{"formula": "intermetallic Mg₃Pd₂CuIn₃", "sg": "P-62m", "xc": "DFT (r2SCAN)", "shortest Cu–In bond length [Å]": 2.70, "shortest Pd–In bond length [Å]": 2.79, "shortest Mg–Pd bond length [Å]": 2.87}
{"formula": "intermetallic V₃W₃Cr₂", "sg": "Immm", "xc": "DFT (r2SCAN)", "shortest W–Cr bond length [Å]": 2.57, "shortest V–Cr bond length [Å]": 2.59, "shortest V–W bond length [Å]": 2.63}
{"formula": "MnBr₂Cl₂", "sg": "C2/c", "xc": "r2SCAN+U+rVV10", "shortest Mn–Cl bond length [Å]": 2.27, "shortest Mn–Br bond length [Å]": 2.46}
{"formula": "MnHCl₄", "sg": "C2/c", "xc": "r2SCAN+U+rVV10", "shortest H–Cl bond length [Å]": 1.55, "shortest Mn–Cl bond length [Å]": 2.26}
{"formula": "Pd(NH₃)₄Cl₂·4NH₃", "sg": "P2₁/c", "xc": "r2SCAN+rVV10", "shortest N–H bond length [Å]": 1.02, "shortest Pd–N bond length [Å]": 2.05, "shortest H–Cl bond length [Å]": 2.30}
{"formula": "intermetallic Ba₂Ca₃Al₅Sn", "sg": "P-6m2", "xc": "DFT (r2SCAN)", "shortest Al–Al bond length [Å]": 2.69, "shortest Ca–Al bond length [Å]": 3.32, "shortest Ca–Sn bond length [Å]": 3.32, "shortest Ba–Al bond length [Å]": 3.55}
{"formula": "yttrium iridium silicide Y₃Ir₃Si₂", "sg": "Pnma", "xc": "DFT (r2SCAN)", "shortest Ir–Si bond length [Å]": 2.37, "shortest Y–Ir bond length [Å]": 2.82, "shortest Y–Si bond length [Å]": 2.95}
{"formula": "K₈As₂O", "sg": "P-1", "xc": "r2SCAN+rVV10", "shortest K–O bond length [Å]": 2.55, "shortest K–As bond length [Å]": 3.32}
{"formula": "intermetallic ScInAl", "sg": "P-6m2", "xc": "DFT (r2SCAN)", "shortest In–Al bond length [Å]": 2.68, "shortest Sc–Al bond length [Å]": 3.14}
{"formula": "intermetallic BaZnIn₃", "sg": "I-4m2", "xc": "DFT (r2SCAN)", "shortest In–In bond length [Å]": 2.88, "shortest Zn–In bond length [Å]": 2.88, "shortest Ba–In bond length [Å]": 3.71}
{"formula": "cesium rubidium calcium fluoride Cs₃RbCa₂F₉", "sg": "P-3m1", "xc": "DFT (r2SCAN)", "shortest Ca–F bond length [Å]": 2.22, "shortest Rb–F bond length [Å]": 2.62, "shortest Cs–F bond length [Å]": 3.30}
{"formula": "Mn₄GeS₈", "sg": "F222", "xc": "DFT (r2SCAN)", "shortest Mn–S bond length [Å]": 2.26, "shortest Ge–S bond length [Å]": 2.27}
{"formula": "SrPb2SnCl8", "sg": "Pmmm", "xc": "r2SCAN+rVV10", "shortest Sn–Cl bond length [Å]": 2.98, "shortest Pb–Cl bond length [Å]": 3.00, "shortest Sr–Cl bond length [Å]": 3.00}
{"formula": "lead bismuth fluoride Pb₂BiF₁₁", "sg": "Ibam", "xc": "DFT (r2SCAN)", "shortest Pb–F bond length [Å]": 2.10, "shortest Bi–F bond length [Å]": 2.34}
{"formula": "intermetallic YSc₂Ni₂", "sg": "P4/mbm", "xc": "DFT (r2SCAN)", "shortest Ni–Ni bond length [Å]": 2.53, "shortest Sc–Ni bond length [Å]": 2.75, "shortest Y–Ni bond length [Å]": 2.84}
{"formula": "rubidium protactinium plutonium telluride Rb₃Pa₂PuTe₆", "sg": "C2/m", "xc": "r2SCAN+rVV10", "shortest Pa–Te bond length [Å]": 3.14, "shortest Pu–Te bond length [Å]": 3.21, "shortest Rb–Te bond length [Å]": 3.59}
{"formula": "C₆N₃S₂F₈", "sg": "P-1", "xc": "r2SCAN+rVV10", "shortest C–N bond length [Å]": 1.15, "shortest C–F bond length [Å]": 1.34, "shortest N–S bond length [Å]": 1.63}
{"formula": "lanthanum tantalum oxynitride", "sg": "Pmc2₁", "xc": "DFT (r2SCAN)", "shortest Ta–N bond length [Å]": 1.92, "shortest Ta–O bond length [Å]": 2.02, "shortest La–O bond length [Å]": 2.45}
{"formula": "Sr4Rh2TiO9", "sg": "P321", "xc": "DFT (r2SCAN)", "shortest Ti–O bond length [Å]": 1.96, "shortest Rh–O bond length [Å]": 2.01, "shortest Sr–O bond length [Å]": 2.39}
{"formula": "Sc₅GeTe₅", "sg": "C2/m", "xc": "r2SCAN+rVV10", "shortest Sc–Ge bond length [Å]": 2.70, "shortest Sc–Te bond length [Å]": 2.86}
{"formula": "Tm3Ni6Si2", "sg": "Im-3m", "xc": "DFT (r2SCAN)", "shortest Ni–Si bond length [Å]": 2.37, "shortest Tm–Ni bond length [Å]": 2.76}
{"formula": "K2CaYbP2", "sg": "P-4m2", "xc": "r2SCAN+rVV10", "shortest Ca–P bond length [Å]": 2.84, "shortest Yb–P bond length [Å]": 2.84, "shortest K–P bond length [Å]": 3.23}
{"formula": "Sc2MgZr4", "sg": "Cmmm", "xc": "DFT (r2SCAN)", "shortest Mg–Mg bond length [Å]": 3.11, "shortest Sc–Sc bond length [Å]": 3.11, "shortest Zr–Zr bond length [Å]": 3.11}
{"formula": "antimony(V) fluoride", "sg": "I4/m", "xc": "r2SCAN+rVV10", "shortest Sb–F bond length [Å]": 1.86}